formula; symmetry; system; theory; result
anosovite-type Ta3N5; -; (001)-oriented surface, t_film = 10.3 Å; PW91; CBM depth below vacuum 3.57 eV
MoWGeSi3; Amm2; (010)-oriented surface, t_film = 4.6 Å; PBEsol; "average nearest-neighbor distance 2.532 Å; slab thickness d between the centres of the outermost atoms 2.836 Å; closest atom–atom distance 2.503 Å"